Formula; Space group; System; Method; Result
BaPd2O3 (110) surface; I4_1/amd, tetragonal; outermost layer half a plane of Pd, subsurface BaO3, from the bulk band edges; HSE06; IP 5.60 eV
K3GeO3(NH2); P-1, triclinic; (011) facet, outermost layer H, subsurface K; r2SCAN; azimuthally averaged tensile surface stress 0.6 N/m